Calculated properties

r²SCAN+rVV10 predicts that the ligand transfer F* + Si(CH3)4 → CH3* + SiF(CH3)3, which hands CH3 to a top Y atom (originally bonded to 3 O and 3 F) on fluorinated bixbyite Y2O3(111) with 3.1 F/nm² (A = 1.94 nm² per surface cell) (remark: not checked against measurements) has an E_ads of the reactant prior to reaction (more negative = stronger binding) of -0.49 eV, a ΔE_rxn (separated reactants → separated products) of 1.36 eV, a reaction energy before product desorption, relative to the separated reactants of 0.36 eV and a product desorption energy of 1.00 eV.